Simulation summary

Within r²SCAN+rVV10, AgIn31P31I [R3m] is found to have a volume per atom of 26 Å³ per atom.
Within r²SCAN, monoclinic Cu2 Nb4 O11 [C2/c, No. 15] is found to have a ρ_calc of 5.32 g/cm^3 and a cohesive energy Ec of 6.24 eV/atom.
Within r²SCAN, a (01-12) slab of rhombohedral Ge3 O12 Te2 [R-3, No. 148] is found to have a surface energy per unit area of 0.9 J m-2.
Within r²SCAN+rVV10, monoclinic Sc2Te3 (scandium(III) telluride) [P2/m, No. 10] is found to have an enthalpy of formation of -1.4 eV/atom.
Within r²SCAN+rVV10, orthorhombic Nb3 Se6 Si1 [Pnma, No. 62] is found to have an enthalpy of formation of -0.9 eV/atom.
Within r²SCAN, a (101) slab of triclinic O1 Ru1 Zr6 [P-1, No. 2] is found to have a surface energy per unit area of 1.9 J m-2.
tetragonal Ba4 O9 Ti2 [P4/nmm, No. 129] was studied in r²SCAN+rVV10, where its bulk modulus B0 equals 115 GPa.
triclinic Bi1 Ca3 Cs1 O16 Ta2 Ti3 [P-1, No. 2] was studied in r²SCAN, where its net spin moment equals 0.0 Bohr magnetons per atom.